| formula | case | theory | remark | result |
|---|---|---|---|---|
| methylated a-SiO2 slab modeling SiOCH, bearing 2.8 Si-CH3 groups and 1.4 OH groups per nm² | H2O adsorbed on a full inhibitor layer of butylphosphonic acid (bound by BuPO3H2 + OH* → PC4H10O3* + H2O; 0.7 per nm²), A = 1.45 nm² per cell | transition-state theory on HSE06-D3(BJ)//r2SCAN+rVV10 | r2SCAN+rVV10 missed its lab check on layers' densities and losses; one patch of a glass that a learned potential made; the slab may have a lower form | Arrhenius activation energy of molecular desorption (250 °C) 0.40 eV; log10 of the rate constant of molecular desorption in s⁻¹ (150 °C) 11.0; log10 of the rate constant of molecular desorption in s⁻¹ (250 °C) 12.0; log10 of the rate constant of molecular desorption in s⁻¹ (350 °C) 12.6; log10 of the rate constant of molecular desorption in s⁻¹ (450 °C) 13.0 |
| amorphous Al2O3 with 7.2 OH per nm² | MoO2Cl2 adsorbed on a full inhibitor layer of hexamethyldisilazane (bound by SiMe3(NHSiMe3) + H* → SiC3H9* + SiC3H11N; 2.7 per nm²), less one molecule per cell,, 1.11 nm² cell | transition-state theory on ωB97M-V//r2SCAN+rVV10 | not checked against measurements; one patch of a glass that a learned potential made; the slab has a lower form; with estimated vibrations | Arrhenius activation energy of molecular desorption (400 °C) 1.25 eV; log10 of the rate constant of molecular desorption in s⁻¹ (250 °C) 5.7; log10 of the rate constant of molecular desorption in s⁻¹ (400 °C) 8.4; log10 of the rate constant of molecular desorption in s⁻¹ (550 °C) 10.1 |
| Ru (0001), bare | (cyclopentadienyl)tris(dimethylamido)hafnium adsorbed on a full inhibitor layer of benzotriazole (bound by benzotriazole → C6H5N3*; 1.9 per nm²), less one molecule per cell,, A = 1.57 nm² per cell | transition-state theory on rev-vdW-DF2//r2SCAN+rVV10 | not checked against measurements; with estimated vibrations | Arrhenius activation energy of molecular desorption (250 °C) 1.28 eV; log10 of the rate constant of molecular desorption in s⁻¹ (150 °C) 8.6; log10 of the rate constant of molecular desorption in s⁻¹ (250 °C) 11.5 |
| amorphous Si3N4, surface groups: 4.3 NH2/nm² + 4.3 NH/nm² | HfCl4 adsorbed on a full inhibitor layer of butanal (bound by butanal → C4H8O*; 0.9 per nm²), A = 1.16 nm² per cell | transition-state theory on ωB97M-V//r2SCAN+rVV10 | not checked against measurements; one patch of a glass that a learned potential made; the slab has a lower form; with estimated vibrations | Arrhenius activation energy of molecular desorption (250 °C) 2.06 eV; log10 of the rate constant of molecular desorption in s⁻¹ (150 °C) -5.7; log10 of the rate constant of molecular desorption in s⁻¹ (250 °C) -1.0; log10 of the rate constant of molecular desorption in s⁻¹ (350 °C) 2.2 |
| W (110), bare | MoO2Cl2 adsorbed on a full inhibitor layer of 3-hexyne (bound by hexyne → C6H9* + ½ H2; 3.4 per nm²), A = 1.48 nm² per cell | transition-state theory on r2SCAN+rVV10 | not checked against measurements; with estimated vibrations | Arrhenius activation energy of molecular desorption (400 °C) 0.47 eV; log10 of the prefactor of molecular desorption in s⁻¹ (400 °C) 16.4; log10 of the rate constant of molecular desorption in s⁻¹ (250 °C) 11.9; log10 of the rate constant of molecular desorption in s⁻¹ (400 °C) 12.9 |
| amorphous HfO2 with 6.7 OH per 100 Å² of surface | HfI4 adsorbed on a full inhibitor layer of bis(dimethylamino)dimethylsilane (bound by SiMe2(NMe2)2 + H* → SiC4H12N* + C2H7N; 1.7 per nm²), less one molecule per cell,, A = 1.19 nm² per cell | transition-state theory on HSE06-D3(BJ)//r2SCAN+rVV10 | not checked against measurements; one patch of a glass that a learned potential made; with estimated vibrations | Arrhenius activation energy of molecular desorption (250 °C) 1.84 eV; log10 of the rate constant of molecular desorption in s⁻¹ (150 °C) -2.7; log10 of the rate constant of molecular desorption in s⁻¹ (250 °C) 1.5; log10 of the rate constant of molecular desorption in s⁻¹ (350 °C) 4.3 |
| pristine (100) surface of TiN | H2O adsorbed on a full inhibitor layer of aniline (bound by aniline → C6H6N* + ½ H2; 4.5 per nm²), A = 1.78 nm² per cell | transition-state theory on rev-vdW-DF2//r2SCAN+rVV10 | r2SCAN+rVV10 missed its lab check on layers' densities and losses | Arrhenius activation energy of molecular desorption (250 °C) 1.05 eV; log10 of the rate constant of molecular desorption in s⁻¹ (150 °C) 4.5; log10 of the rate constant of molecular desorption in s⁻¹ (250 °C) 6.9; log10 of the rate constant of molecular desorption in s⁻¹ (350 °C) 8.5; log10 of the rate constant of molecular desorption in s⁻¹ (450 °C) 9.7 |
| bare Cu(110) | butanethiol adsorbed, 1.08 nm² cell | transition-state theory on optB88-vdW//r2SCAN+rVV10 | not checked against measurements | Arrhenius activation energy of molecular desorption (250 °C) 1.03 eV; log10 of the rate constant of molecular desorption in s⁻¹ (150 °C) 5.2; log10 of the rate constant of molecular desorption in s⁻¹ (250 °C) 7.5; log10 of the rate constant of molecular desorption in s⁻¹ (350 °C) 9.1; log10 of the rate constant of molecular desorption in s⁻¹ (450 °C) 10.2 |